Simulation summary

amorphous GaZnO_x (Ga/Zn = 1/5), O atom (neighbours Zn at 1.96 Å (which has 4 O), Zn at 1.97 Å (4 O), Zn at 2.04 Å (4 O), Zn at 2.05 Å (4 O)), no defects, quench #6 by r²SCAN (remark: not checked against measurements; a learned potential made the glass) -> O 1s binding energy shift in the initial-state approximation, relative to the O mean in the pristine film 0.54 eV
F on O's site in amorphous In-Ga-Zn oxide (In:Ga:Zn = 1:1:4) by DD-PBE0 (remark: a learned potential made the glass; not checked against measurements; the sites that gave a value needn't be typical) -> standard deviation over sites of the Fermi level, counted upwards from the conduction band minimum, at which the ion takes two electrons and parts into a neutral O vacancy and a distant ion (charge +1) 0.20 eV
hydrogen transfer to the surface (SiH2I2* → SiHI2* + H*) on Si-terminated C54-TiSi2(111) with an initial Cl adatom density of 10.3 nm⁻², cell cross-section 1.36 nm^2 by harmonic transition-state theory on rev-vdW-DF2 (remark: this method missed its lab check on clean surfaces' barriers; the layer has a lower arrangement that the search missed; the surface itself rearranges; counts from the reactant's rearranged layer; may include a further rebuilding of the surface; the barrier may be too low, as DFT didn't follow the whole path) -> log10 of the reactive sticking coefficient at 300 °C, neglecting site blocking by the layer -12.9
beta-silicon nitride, Mg_Si-Si_N pair, N sublattice position coordinated by 3 Si atoms, mean separation 1.74 Å, total spin magnetization 0 μB (charge state +3), 1 μB (charge state +2) by HSE06 (remark: it has rearranged away from the named sites; one vibration describes it poorly; such values missed their lab check) -> S (q = +3, from the q = +2 geometry) 38, ħΩ (charge +3, +3/+2 configuration coordinate) 22 meV, S (q = +2, from the q = +3 geometry) 37, ħΩ (charge +2, +3/+2 configuration coordinate) 24 meV, emission FWHM at 0 K for electron capture in charge state +3 0.44 eV, emission FWHM at 0 K for hole capture in charge state +2 0.45 eV
wurtzite gallium nitride (space group P6_3mc), Na_Ga, charge -2, C3v symmetry, local vibrational mode: the 2nd highest of 7, mostly of atoms other than the defect's Na by PBEsol at r2SCAN's lattice (remark: may lie within the host's longitudinal optical band) -> mode frequency (harmonic) 749 1/cm
wurtzite aluminum nitride, Ga_Al-Zn_Al pair, charge +1, spin 1, about Cs symmetry, nucleus: N with 3 Al at 1.91 Å and 1 Zn at 2.15 Å, with the most spin by PBEsol on HSE06 geometries -> a_iso(¹⁴N) 4.39 MHz, nitrogen-14 anisotropic hyperfine parameter (A∥ − a)/2 7.63 MHz, e²Qq/h (¹⁴N) 3.08 MHz, site spin magnetisation (Voronoi-cell integration) 0.368 electrons
step AlI* → Al* + I* on the Al/Rh-terminated RhAl(110) surface with a P precoverage of 7.9 nm⁻², cell cross-section 1.01 nm^2 by rev-vdW-DF2 (remark: this method missed its lab check on clean surfaces' barriers; the surface itself rearranges; the layer rearranges into a lower form than its reference; the layer has a lower arrangement that the search missed; counts from the reactant's rearranged layer; the search may have missed a lower arrangement of the layer) -> transition-state energy relative to the adsorbed reactant 1.40 eV
clean (-111) face of ZrO2 in the monoclinic phase, C atom (in CH3Cl2Si; bonded to 3 H and Si) of reacted SiMeCl3 (split into CH3Cl2Si (on O and Zr) and Cl (on Zr)), surface coverage 0.75 nm⁻² by r2SCAN+rVV10 (remark: other products may be lower) -> internuclear distance of the carbon-hydrogen bond 1.09 Å, internuclear distance of the carbon-silicon bond 1.83 Å, height along the surface normal, measured from the adsorbate-free slab's topmost heavy atom 3.0 Å
molybdenum phosphide (space group P-6m2), interstitial niobium (Nb_i) diffusion by r²SCAN -> Q_Bader(Nb), lowest-energy state 1.29 e, local magnetic moment on Nb in the most stable configuration 0 Bohr magnetons, relaxation volume in the lowest-energy state 28.3 Å3, shortest Nb–P interatomic distance in the most stable configuration 2.49 Å
SiO2 (amorphous, surface OH: 4.1 nm⁻²), band of the O-H stretch of OH bonded to Hf (the higher in wavenumber of 2 such; one mode per cell) at the reacting site before the step O-H* + O-Hf(OH)3* → (O)2Hf(OH)2* + H2O (earlier: HfCl4 binds at O-H and loses Cl as HCl, then H2O replaces the grafted group's Cl with OH, releasing HCl (three times)), supercell cross-section 1.5 nm² by r2SCAN+rVV10 (remark: such values missed their lab check in r2SCAN+rVV10; one small patch, and a learned potential made the glass) -> harmonic normal-mode frequency 3942 1/cm, 0→1 transition wavenumber (Morse oscillator estimate) 3757 1/cm, ν̃_harm with H replaced by ²H 2875 1/cm
tantalum arsenide (space group I4_1md), unsupported (001) film with a thickness of 4.1 nm, made, 28-atomic-layer slab, asymmetrically terminated with tantalum on top, at 300 K, conduction along the high-conductance in-plane <100> axis by r²SCAN (remark: not checked against measurements; the relaxation wasn't fully converged; magnetic here, unlike the bulk, perhaps spuriously; its moments are unsure) -> ballistic conductance per unit width 7.92 G₀/nm, area-normalized ballistic conductance 0.150 ×10¹⁵ S/m², per-area ballistic conductance ratio (G/A)/(G/A)_bulk 3.66, σ/σ_bulk (same constant τ) 2.65, percentage of ballistic conductance carried by majority-spin electrons 45 %
vanadium aluminum carbide (space group P6_3/mmc), vacancy-assisted bismuth migration, replacing aluminum, with an aluminum-site vacancy as its partner by PBEsol on r2SCAN geometries (remark: not checked against measurements; activation energies built on it missed their lab check) -> migration energy in the (001) plane 0.89 eV, highest transition-state energy among the impurity hops, referenced to the ground-state impurity–vacancy complex 0.48 eV